r²SCAN gives iridium-193 Mössbauer spectra of Ir2BaGe2 (space group No. 70) a quadrupole splitting (QS) at the Ir site of -1.68 mm/s, a Vzz at the Ir nucleus of -9.97 ×10²¹ V/m² and an Ir quadrupolar asymmetry parameter ηQ of 0.77.
r²SCAN gives iridium-193 Mössbauer spectra of IrRhMg4La2 (space group No. 38) a quadrupole splitting (QS) at the Ir site of 4.70 mm/s, a Vzz at the Ir nucleus of 27.4 ×10²¹ V/m² and an Ir quadrupolar asymmetry parameter ηQ of 0.85.
r²SCAN gives iridium-193 Mössbauer spectra of GaInIr2Fe2Ti2 (space group No. 115) a quadrupole splitting (QS) at the Ir site of -0.25 mm/s, a Vzz at the Ir nucleus of -1.56 ×10²¹ V/m² and an Ir quadrupolar asymmetry parameter ηQ of 0.54.
r²SCAN predicts that iridium-193 Mössbauer spectra of AlIrRhTa (space group No. 119) has a quadrupole splitting (QS) at the Ir site of -1.29 mm/s, a Vzz at the Ir nucleus of -8.39 ×10²¹ V/m² and an Ir quadrupolar asymmetry parameter ηQ of 0.00.